DFT results

Formula, Functional, Remark, Ordinary weak-field Hall coefficient at 295 K (negative if electron-like) [×10⁻¹⁰ m³/C], Phonon-limited Hall mobility at 295 K [cm²/(V s)]
L12 PtCu3, r²SCAN + Boltzmann transport with electron-phonon scattering, this method missed its lab check on Hall coefficients for a constant mean free path, -0.208, 6.6